With RPBE + harmonic transition-state theory on rescaled r2SCAN geometries and vibrations, we obtain for F hopping between interstitial positions in WN in Pm3̄m, #221 (at rest F takes a site of N and pushes that atom out, under 1 bar of F2, as if the solution stayed dilute and no compound formed) (remark: not checked against measurements; the lowest interstitial has a host atom off its site, which may take a high barrier to reach; in the undisturbed crystal it would dissolve less, bind to vacancies much more strongly and perhaps move faster; a lower path may have been missed; reaching this path from the most stable site may cost more; beyond the dilute limit, so only a formal value) a common logarithm of the permeability coefficient in atoms per metre per second at 100 °C of -35.0 and a common logarithm of the permeability coefficient in atoms per metre per second at 400 °C of -11.3.
With rev-vdW-DF2, we obtain for the reaction NiCp(NO)* → Ni(NO)* + (Cp)* on Ni-terminated δ-Ni2Si(100) (axes b < a < c) precovered with 7.6 H per nm² (1.05 nm² cell) (remark: the barrier may be too high, as the path starts above the reactants' lowest state; the layer rearranges into a higher form than its reference, and a lower one may exist) a TS Ni···C distance (bond cleavage) of 2.61 Å, a ν_imag of the transition state (magnitude, slab frozen) of 59 cm⁻¹, a total net Bader charge of the adsorbed species in the TS geometry of -1.23 e and a zero-point energy correction to the forward activation energy of -0.07 eV.
With r2SCAN ΔSCF on r2SCAN+rVV10 geometries, we obtain for a Zr atom (in Cl3Zr; bonded to 3 Cl, and to 3 O of the surface) of the adsorbed product of the step O-H* + ZrCl4 → O-ZrCl3* + HCl on hydroxylated (0001) slab of hexagonal La₂O₃ (OH coverage: 10.0 nm⁻²) (coverage 0.83 per nm²) (remark: its lab check passed, but had no case like this; one of several forms of this termination; the surface is metastable, as it has a lower form; its calibration, in a metal, may not carry over; the product may have lower forms; a little less sure, as it converged slowly; less sure for a transition metal in a compound) a Zr 3d5/2 binding energy (referenced to the vacuum level of the adsorbate-free surface, calibrated to one measured line) of 185.50 eV.
With PBEsol, we obtain for V_Si on Si-terminated C11b WSi₂(101) (ideal cut, lowest-energy termination) (remark: the same calculation in r2SCAN missed its lab check on pure metals' adatoms; this ideal face wouldn't be stable in equilibrium; may not be converged with the cell's size) a diffusion activation energy Q = E_f + Em along [010], stoichiometric crystal at 300 °C of 3.22 eV and a diffusion activation energy Q = E_f + Em across [010], stoichiometric crystal at 300 °C of 3.61 eV.
Calculations on the complex formed by Zn replacing Ga and a H interstitial in GaAs (charge 0, C3v symmetry, local vibrational mode: the 2nd highest of 2, a bend or wag of H across its bonds to As and Zn, 2-fold degenerate) with r²SCAN yield a mode kinetic energy fraction on the defect H of 0.86 and a fraction of the mode's kinetic energy on one As atom 1.52 Å from the defect H atom of 0.05.
Calculations on an O atom (of a hydroxyl; neighbours Ga at 1.87 Å (which has 4 O), In at 2.17 Å (6 O); H at 0.983 Å; 0.98 Å from the defect) at interstitial H (charge +1; as a hydroxyl; nearest metals Ga at 2.3 Å, In at 2.6 Å, In at 2.8 Å, Ga at 3.1 Å and In at 3.2 Å) in amorphous oxide with a metal composition of In:Ga:Zn = 2:1:1 with r²SCAN (remark: such values missed their lab check; a learned potential made the glass; includes a lasting rearrangement of the glass) yield a NQCC C_Q for ¹⁷O of 6.43 MHz and an electric field gradient asymmetry parameter of 0.70.
Calculations on the single-electron reduction of the [WO₂F₄]²⁻ anion to [WO₂F₄]³⁻ in water with PBE0-D3(BJ)/SMD//B3LYP-D4 with 12 explicit outer waters (remark: the method's mean absolute error on like measurements is 0.19 V) yield a standard electrode potential relative to the standard hydrogen electrode (SHE) of -1.28 V.
Calculations on interstitial Na at the Te core of the Frank partial of interstitial type in CdTe in F-43m (Burgers vector 1/3⟨111⟩, line along ⟨110⟩, fault plane (111), lowest core structure found, one defect per 18.5 Å of line) with r²SCAN (remark: this method missed its lab check in Si; the clean core has a lower form, which was corrected for; includes the potential of a charged line, which depends on the cell) yield a defect–dislocation binding energy at EF = EV + 0.27 eV, positive for attraction of 0.88 eV and a defect–dislocation binding energy at EF = EV + 1.13 eV, positive for attraction of 1.64 eV.
Calculations on the elementary step CH₃CH₂OH(ad) → CH₃CH₂O(ad) + H(ad) on acac-modified Mo(110) (ligand density 2.3 nm⁻²) (1.75 nm² cell, acac: acetylacetonate) with rev-vdW-DF2 (remark: this method missed its lab check on clean surfaces' barriers; the layer has a lower arrangement that the search missed; the barrier may be too high, as the path starts above the reactants' lowest state; any barrier to entering the layer is left out) yield a TS energy vs. gas-phase reactant of -0.30 eV.
With RPBE on rescaled r2SCAN geometries, we obtain for an unsupported Ø 1.67 nm nanowire with [110] axial orientation, made of Rh in Fm3̄m, #225 (43 atoms per repeat) (remark: functionals differ widely on its moments) a maximum atomic magnetic moment of 0.00 μB.
Calculations on an N atom (bonded to 2 Si at 1.73 to 1.74 Å and 1 Ga at 1.88 Å; 0.0 Å from the defect's centre; 1.1 Å into the amorphous Si3N4 from the interface at the Ga face (0001) of GaN) at an N dangling bond (backed by two Si and one Ga) (charge -1; 1.1 Å into the amorphous Si3N4 from the interface at the Ga face (0001) of GaN) in a stack of Si3N4 on the polar faces of GaN with HSE06 ΔSCF (remark: atoms' shifts narrowly missed their lab check; one small model of the interface) yield a N 1s BE shift vs. the same atom without the defect of -2.32 eV.
Calculations on the aqueous cleavage of the Si-O bond of Si-OH at a corner of the cage Si4O6, whose other corners bear H (a cluster model of SiO2) by water (helped by H3PO4) (3 further explicit waters, etchant at 1 mol/L, associative path) with B3LYP-D4/C-PCM (remark: this method missed its lab check; a structure keeps a stray imaginary mode) yield a free energy rise between the two structures that determine the ωB97M-V barrier (25 °C) of 39.2 kJ/mol.
Calculations on Be on Al's site next to Zr on Al's site in wurtzite AlN in P63mc (charge +1, spin 1/2, about C1 symmetry) with DD-PBE0 on HSE06 geometries yield a net spin magnetization summed over all Al sites of 0.01 electrons, a net spin magnetization summed over all Be sites of 0.01 electrons, a net spin magnetization summed over all N sites of 0.99 electrons and a net spin magnetization summed over all Zr sites of 0.00 electrons.
Calculations on the reaction Ta-N + NH3 → Ta-NH2 + H-N of one molecule with one Ta-N bond in non-crystalline Ta₃N₅ (at one 2.04 Å bond picked as typical, with the attacked Ta bonded to 6 N, and the leaving N to 4 Ta at angles of 99°, 112° and 127° to the bond) with PBE0-D3(BJ) on r2SCAN+rVV10 geometries (remark: not checked against measurements; a learned potential made the glass; other bonds change too; the search is unsure in glasses with a metal) yield a pre-reactive complex energy relative to the separated reactants (free molecule and empty glass) of -0.72 eV.
With PBEsol on r2SCAN geometries, we obtain for Na replacing Mo in MoN in Pnma, #62 (rich limits set by the pure elements or spontaneous vacancies, ignoring other compounds) (remark: not checked against measurements; the perfect host can distort, which makes this less sure) a Na impurity formation energy in the Mo-rich limit, referenced to bulk Na of 1.02 eV and a Na impurity formation energy in the N-rich limit, referenced to bulk Na of -0.05 eV.
With r2SCAN with semicore states, we obtain for an O atom (bonded to 3 In and 1 Zn at 2.02 to 2.20 Å) in amorphous indium zinc oxide with an atomic In:Zn ratio of 5:1 (defect-free, quenched sample 4) (remark: such values missed their lab check; a learned potential made the glass) a NQCC C_Q for ¹⁷O of 2.44 MHz.